DFT results

| Formula | Functional | 200 °C forward rate constant, log10(k/s⁻¹) | 300 °C forward rate constant, log10(k/s⁻¹) | 400 °C forward rate constant, log10(k/s⁻¹) | Base-10 logarithm of the per-site reverse rate constant in s⁻¹ at 300 °C and unit coverages |
|---|---|---|---|---|---|
| decomposition of chemisorbed or physisorbed CH$_3$CO to surface-bound CH$_3$C and O on Al/Co-terminated CoAl(110) | harmonic transition-state theory on RPBE//rev-vdW-DF2 | 7.5 | 8.5 | 9.1 | 1.3 |